crystal & case & functional & remark & result \\
\hline
amorphous multicomponent oxide with In, Ga and Zn cations in a mole ratio of 1:2:1 & Ga atom (bonded to 5 O; 3.17 Å from the defect) at interstitial H (charge +1; as a hydroxyl; nearest metals Ga at 2.4 Å, Ga at 2.5 Å, Zn at 2.9 Å, In at 3.1 Å and Ga at 3.2 Å) & HSE06 on r2SCAN geometries & such values missed their lab check; a learned potential made the glass & ⁷¹Ga quadrupole coupling constant (C_Q) -22.6 MHz \\
amorphous multicomponent oxide with In, Ga and Zn cations in a mole ratio of 10:1:1 & O atom (bonded to 4 In; to 3 In without the defect; 3.80 Å from the defect) at an O vacancy with one H 2.1 Å away (charge -1; as H on metal; the missing O was bonded to 3 In and 1 Zn; the metals nearest to the vacant site are In at 1.6 Å, In at 1.8 Å, Zn at 2.4 Å, In at 2.8 Å and In at 3.5 Å) & HSE06 on r2SCAN geometries & such values missed their lab check; a learned potential made the glass; it may ionize in a larger cell; metals trap two of the electrons, and in HSE06 such forms are almost never as stable as charge +1 & oxygen-17 quadrupolar coupling C_Q 2.85 MHz \\
c-In$_{2}$O$_{3}$ & vacancy on the In sublattice adjacent to W on the In site ($\mathrm{V_{In}}$–$\mathrm{W_{In}}$), charge +1, spin 1/2, on the In site with 6 O at a mean 2.18 Å and the In site with 6 O at a mean 2.19 Å, about C1 symmetry, nucleus: W with 6 O at 1.78 to 2.15 Å, part of the defect, 5.44 Å from the atom with the most spin & r2SCAN on HSE06 geometries & this charge is never the stable one & ∫(ρ↑ − ρ↓) dV over the atom's Voronoi cell 0.000 electrons \\
amorphous In-Zn oxide (In:Zn = 1:3) & O atom (neighbours Zn at 1.96 Å (which has 4 O), Zn at 1.97 Å (3 O), Zn at 2.06 Å (5 O), In at 2.18 Å (4 O); 2.49 Å from the defect) at an O vacancy holding one H (charge -1; as H on metal; the missing O was bonded to 1 In and 3 Zn; nearest metals In at 1.7 Å, Zn at 1.9 Å, Zn at 2.0 Å, Zn at 2.2 Å and Zn at 3.1 Å) & HSE06 on r2SCAN geometries & such values missed their lab check; a learned potential made the glass; it may ionize in a larger cell; metals trap two of the electrons, and in HSE06 such forms are almost never as stable as charge +1 & oxygen-17 quadrupolar coupling C_Q 3.08 MHz; quadrupole asymmetry parameter η 0.54 \\